Computed values

a regular O atom near the interface of HfO2 on Si(001), 0.1 Å into the amorphous HfO2 from interface 2, the lower (001) face of Si against HfO2, total charge +1, reaction: H in a bond of the channel → H on the interface's O | HSE06 (remark: one path at one site in one model; an end point may not be fully relaxed; more than one step, with one saddle converged; the path dips below its end; not checked against measurements) | ETS − EFS 1.03 eV
gas-phase dissociation Ti(NMe2)3(SMe) → Ti(NMe2)3 + SMe | r²SCAN-D4//ωB97X-D3(BJ) (remark: not checked against measurements) | BDE at 0 K 3.46 eV
W(001)/o-Hf0.5Zr0.5O2/W(001) capacitor with an excess of 6.0 O/nm², O atom (bonded to 1 Al at 1.84 Å, 2 Zr at 2.12 to 2.29 Å and 1 W at 2.31 Å; bonded to the added Al; 1.4 Å outside the electrode's outer plane that the polarization points towards) at Al on W's site (0.6 Å outside the electrode's outer plane that the polarization points towards) in a stack | r2SCAN (remark: one small model of the interface; the stack has a lower, rebuilt form) | Bader partial charge q of oxygen (ground state) -1.46 e
tantalum nitride (P-62m), Ar_i defect, at 1 bar Ar, assuming no compound formation | PBEsol on rescaled r²SCAN geometries (remark: not checked against measurements; the small cell strains the interstitial, raising its energy) | log₁₀ ceq (dissolved Ar atoms per host atom, T = 100 °C) -179.4 | log₁₀ ceq (dissolved Ar atoms per host atom, T = 400 °C) -102.9 | log₁₀ ceq (dissolved Ar atoms per host atom, T = 800 °C) -67.5
zinc-blende gallium phosphide, N_P-H_i associate, charge 0, spin 1/2, about C3v symmetry, nucleus: P with 4 Ga at 2.36 Å, 4.32 Å from the atom with the most spin, mean of 3 alike | DD-PBE0 on HSE06 geometries | site spin magnetisation (Voronoi-cell integration) 0.000 electrons
substitutional C on the Si site near the interface of SiO2 on the polar faces of 4H-SiC, model 3, d = 0.8 Å into 4H-SiC at interface 1 (Si face (0001) facing SiO2), bonds to 3 C + 1 O | r2SCAN (remark: one site in one model; one charge is only metastable; the same calculation in HSE06 missed its lab check) | thermodynamic charge-state transition energy (+1/0) measured from the valence band top of 4H-SiC -0.30 eV | thermodynamic charge-state transition energy (-1/-2) measured from the valence band top of 4H-SiC 2.65 eV
the gas-phase ligand exchange Ta(CH3O)5 + Si2H6 → TaH(CH3O)4 + CH3OSiH2SiH3 | ωB97X-D3(BJ) | distance between the Ta and O atoms of the reacting bond in the first reactant 1.92 Å | Mayer bond order of the reacting Ta-O bond in the first reactant 1.05 | q(Ta) (Hirshfeld, reactant 1) 0.87 e | R_Si–H (reacting bond in reactant 2) 1.49 Å | MBO of the reacting Si–H bond in reactant 2 0.95 | partial atomic charge (Hirshfeld) on the reacting silicon of the second reactant 0.2 e
aqueous cleavage of the Si-Ge bond of SiH2-Ge on an edge of a ten-atom cage cut from silicon and capped with H, as on a (100) face, with Si elsewhere (a cluster model of SiGe) by F⁻, associative pathway, 3 additional explicit waters, etchant concentration 1 mol/L | LC-ωPBE-D3(BJ)/SMD//B3LYP-D4 (remark: this method missed its lab check) | reactant-complex free energy at 25 °C, referenced to the free reactants 30.7 kJ/mol | ΔG‡(TS1) vs. separated reactants (Si–F formation, 25 °C) 62.1 kJ/mol | Gibbs free energy of the first intermediate (adduct) relative to the separated reactants at 25 °C 54.6 kJ/mol | G_rel of intermediate 2 after bond scission and attachment of a new group to the center (25 °C, reference: separated reactants) 73.9 kJ/mol | free energy of the third transition state (Si–O bond forming, hydrogen transfer) with respect to the isolated reactants at 25 °C 107.7 kJ/mol | ΔG of the product complex vs. separated reactants (25 °C) 16.0 kJ/mol
SiH2Cl2(ads) → SiHCl2(ads) + H(ads) on Mo3Si(110) (Si termination, Si precoverage 8.9 nm⁻²), A = 1.35 nm² | r²SCAN+rVV10//rev-vdW-DF2 (remark: not checked against measurements) | ΔE of reaction with adsorbates at infinite separation -1.12 eV
porous organosilica glass (SiCOH) with Me/Si = 2/3 (simulation cell: Si27C18O45H54), reaction Si-CH3 + CH3OH → Si-OCH3 + CH4 of one molecule with one Si-CH3 bond, for one representative 1.84 Å Si–C bond, attacked Si coordinated by 3 O and 1 C, leaving C by 3 H and 1 Si, at 111°, 111° and 111° to the breaking bond | PBE0-D3(BJ) on r²SCAN+rVV10 geometries (remark: the same calculation in r2SCAN+rVV10 missed its lab check on reaction energies; the glass is a bond-switching model) | reaction energy (relative to the gas-phase molecule and pristine glass, by-product in the gas phase, negative if exothermic) -1.11 eV
amorphous oxide of Ga and Zn in the atomic ratio 5:1, O atom (bonded to 2 Ga and 1 Zn; 3.88 Å from the defect) at interstitial H (charge -1; as H on metal; nearest metals Ga at 1.7 Å, Ga at 1.8 Å, Ga at 2.8 Å, Ga at 3.0 Å and Ga at 3.6 Å) | r2SCAN (remark: such values missed their lab check; a learned potential made the glass; usually not the lowest form at this charge; includes a lasting rearrangement of the glass) | C_Q (e²qQ/h) of ¹⁷O 5.42 MHz | asymmetry parameter η of the electric field gradient tensor 0.48
bare diamond(100), with symmetric dimers (2×1), C atom (bonded to 3 H and C) of intact adsorbed acetic acid, coverage 0.99 per nm² | r²SCAN ΔSCF on r²SCAN+rVV10 geometries (remark: not checked against measurements; a lower magnetic state wasn't used; at best metastable, as a reacted form is lower) | C 1s core-level shift (CLS) from the line of C with bonds to 3 H and to C in gas-phase AcOH -1.82 eV | C 1s chemical shift in the initial-state approximation, referenced to carbon bonded to 3 H and one C in the free AcOH molecule -0.17 eV | ΔBE_final-state(C 1s) vs. C bonded to 3 H and C in AcOH(g) -1.65 eV
gaseous W(O)H2, name: dihydridooxotungsten | binary-encounter-Bethe (BEB) theory on G0W0 levels//ωB97X-D3(BJ) (remark: not checked against measurements) | Maxwell-averaged electron ionisation rate coefficient ⟨σv⟩ at Te = 2 eV 2.4e-16 m³/s | Maxwell-averaged electron ionisation rate coefficient ⟨σv⟩ at Te = 3 eV 1.9e-15 m³/s | Maxwell-averaged electron ionisation rate coefficient ⟨σv⟩ at Te = 5 eV 1.2e-14 m³/s | Maxwell-averaged electron ionisation rate coefficient ⟨σv⟩ at Te = 10 eV 5.9e-14 m³/s
process HF + Al(OH)2(NH2)(H2O) → NH3 + AlF(OH)2(H2O) in the aqueous phase, 1 M undissociated species in pure water, implicit solvent only | ωB97M-V/SMD//B3LYP-D4 (remark: checked against only a few measurements; the continuum hydrates HF too weakly) | ΔG of reaction (25 °C) -31.3 kJ/mol | electronic energy change of the reaction -27.0 kJ/mol
Zr_B defect in a freestanding h-BN monolayer | HSE06 (remark: the electrons may not be bound; the conduction band edge is a weakly bound state; such values missed their lab check) | (0/-) level's depth below the conduction band minimum 0.30 eV
initially clean rutile GeO2(110) with 5.6 adsorbed HCl molecules per nm², removal of one surface atom as H2O(g), cell area 1.07 nm² | RPBE//r²SCAN+rVV10 (remark: not checked against measurements; an upper bound; sensitive to the slab's thickness) | energy of removal at the most favourable site found, using surface ligands where any are needed 0.63 eV
bare Al(111), C atom (bonded to 3 H and N; one of 2 alike) of intact adsorbed SiH3(NMe2), coverage 0.91 per nm² | RPBE ΔSCF on r²SCAN+rVV10 geometries (remark: its lab check passed, but had no case like this; the hole is probably overscreened in this small cell) | C 1s core-level binding energy relative to EF (calibrated against one experimental peak) 286.44 eV
amorphous oxide of In and Ga in the atomic ratio 1:5, Ga atom (bonded to 4 O; 3.93 Å from the defect) at an O vacancy holding one H (charge -1; as H on metal; the missing O was bonded to 1 In and 2 Ga; nearest metals In at 1.9 Å, Ga at 2.0 Å, Ga at 2.8 Å, Ga at 3.5 Å and Ga at 3.6 Å) | LAK on r²SCAN geometries (remark: such values missed their lab check; a learned potential made the glass; it may ionize in a larger cell; metals trap two of the electrons, and in HSE06 such forms are almost never as stable as charge +1) | C_Q(⁷¹Ga) -15.5 MHz
Sb_4 cluster on Ru(0001) with a 1/4 ML (2×2) O overlayer in hcp hollow sites, putative global minimum, unreacted with the surface | r²SCAN+rVV10 (remark: this method missed its lab check; rests on an intact structure that is metastable against reacting with the surface; the slab's magnetism may be an artefact) | fragmentation energy into adsorbed clusters of 2 and 2 atoms -0.40 eV
gaseous CrO2(OiPr)2, name: diisopropoxodioxochromium | ωB97M-V without VV10//ωB97X-D3(BJ) | permanent electric dipole moment 3.38 D
low-cristobalite SiO2(101) (single-silanol coverage: 4.9 nm⁻²), band of the scissor of NH2 bonded to N (one mode per cell) at the reacting site after the step O-MoCl4* + N2H4 → O-MoCl3(NHNH2)* + HCl (earlier: MoCl5 binds at O-H and loses Cl as HCl), simulation cell of 1.6 nm² | PBEsol (remark: not checked against measurements; the product may have lower forms) | infrared intensity per cell for polarization perpendicular to the surface 4.9 km/mol
AlN(0001) after 2.0 HF per nm² adsorb on a surface having three Al–OH and one Al–H2O per four top-layer Al atoms, cell area 1.00 nm² | r²SCAN+rVV10 (remark: a rebuilt layer, which a real surface needn't reach; the polar slab has an unscreened field; the starting surface has a lower form) | mean Bader charge of added H bonded to 1 N 0.32 e | mean H-N bond distance for added H coordinated to 1 N 1.015 Å
beta-Ga2O3 (C2/m), F on O's site next to In on Ga's site, charge +1, on the Ga site with 6 O at 1.94 to 2.07 Å and the O site with 3 Ga at 1.84 to 1.94 Å, atom: Ga with 3 O at 1.80 to 1.81 Å and 1 F at 1.93 Å, 1.9 Å from the defect | r2SCAN | ground-state q_Bader(Ga) 1.94 e | Bader charge difference Δq of Ga (defective minus pristine crystal) 0.03 e
tungsten (Pm-3n), Ag hopping between interstitial positions | RPBE on r²SCAN geometries (remark: not checked against measurements) | dissolution energy of Ag at the rate-limiting saddle point (reference: bulk silver) 9.67 eV
bare (111)-oriented Rh, band of the rock of NH2 bonded to two Rh (2 modes per cell) at the reacting site after the step N2H4 → NH2* + NH2* (N2H4 dissociates at its N-N bond), simulation cell of 1.0 nm² | PBEsol (remark: not checked against measurements; the product may have lower forms) | infrared intensity per cell for polarization perpendicular to the surface 0.0 km/mol
molybdenum disilicide (I4/mmm), cleavage along a (001) plane doped with Nb at Mo sites, C11b-type structure, Nb coverage 2.44 nm⁻² (1 per 4 in-plane primitive cells), neutral supercell, cut across a 1.33 Å interplanar gap, both faces Si-terminated | PBEsol on rescaled r²SCAN geometries (remark: not checked against measurements) | change in the work of rigid separation from the pure host value, per niobium atom -0.11 eV | critical stress σc for rigid cleavage, estimated at the r²SCAN peak-stress opening 35.1 GPa | relative change in peak traction compared with the pure crystal, estimated at the r2SCAN peak opening -2.0 %
amorphous In-Zn oxide (In:Zn = 1:5), Zn atom (bonded to 4 O; 2.89 Å from the defect) at two interstitial H from a split H2 (charge 0; as one H on metal and a hydroxyl; the metals nearest to either H are Zn at 1.7 Å, Zn at 1.7 Å, Zn at 2.3 Å, Zn at 2.4 Å and Zn at 2.6 Å) | HSE06 on r²SCAN geometries (remark: such values missed their lab check; a learned potential made the glass) | ⁶⁷Zn C_Q 16.9 MHz
amorphous oxide of In and Ga in the atomic ratio 3:1, In atom (neighbours O at 2.13, 2.16, 2.19, 2.21 and 2.28 Å; H at 1.97 Å; nearest metal In at 3.23 Å; 1.97 Å from the defect) at an O vacancy holding one H (charge +1; as H on metal; the missing O was bonded to 4 In; nearest metals In at 2.2 Å, In at 2.3 Å, In at 2.3 Å, In at 2.4 Å and In at 3.6 Å) | LAK ΔSCF on r²SCAN geometries (remark: not checked against measurements; a learned potential made the glass; without the cell's charged background, about 0.2 eV higher per unit of positive charge) | ΔBE(In 3d) relative to the In mean in the defect-free film 0.27 eV
ZrSSe on PtSe2 with the Se plane at the interface (Se-Zr-S upward), AbC AbC stacking, stacking sequence read from the bottom up, capital letters denote anions, lattice-matched by strain | rev-vdW-DF2 with spin-orbit coupling (remark: not checked against measurements) | VBM relative to the vacuum level above (at 0.24 of the way from Γ to K) -5.558 eV | proportion of the valence-band-edge state localised in layer 1 from the bottom 80 % | proportion of the valence-band-edge state localised in layer 2 from the bottom 20 % | E_CBM at M w.r.t. the vacuum above the top surface -5.370 eV | contribution of layer 1 from the bottom to the conduction band minimum 1 % | contribution of layer 2 from the bottom to the conduction band minimum 99 %
monoclinic hafnium oxide, W_Hf-H_i associate, total magnetization (μB): 1 for q = 0, 2 for q = -1 | HSE06 (remark: such values missed their lab check) | relaxation energy in charge state 0, from the equilibrium geometry of charge state -1 1.38 eV | Huang–Rhys factor for lattice relaxation after the charge-state change -1 → 0, evaluated in charge state 0 36 | effective phonon frequency ħΩ for charge state 0 in the 0/-1 configuration coordinate diagram 33 meV | relaxation energy in charge state -1, from the equilibrium geometry of charge state 0 1.23 eV | Huang–Rhys factor for lattice relaxation after the charge-state change 0 → -1, evaluated in charge state -1 39 | effective phonon frequency ħΩ for charge state -1 in the 0/-1 configuration coordinate diagram 26 meV
Cu(111) surface under thermal ALD of Cu with [CuCl]3, O2 and H2 supplied in turn, doses: 10 Pa for 2 s then 100 Pa for 10 s then 100 Pa for 10 s, with 5 s purges | a mean-field microkinetic model on optB88-vdW//rev-vdW-DF2 (worse than guessing on published processes) (remark: this model missed its lab check; growth may be false or begin too cold, as the functionals may put it too far downhill; saturation is unsure, as dense layers rebuild the surface) | lower limit of the ALD temperature window (scanned from 50 to 400 °C) 200 °C | upper edge of the ALD window within the scanned range of 50 to 400 °C 400 °C
an intermediate of the gas-phase ligand exchange Ru(dmpd)2 + AlCl3 → Ru(dmpd)Cl + Al(dmpd)Cl2, singlet, with both the old and the new bonds; dmpd: 2,4-dimethylpentadienyl | ωB97X-D3(BJ) | S_rel (298 K, 1 bar, separated reactants as zero) -170.8 J/(mol K) | total Hirshfeld charge of the reactant 1 fragment 0.29 e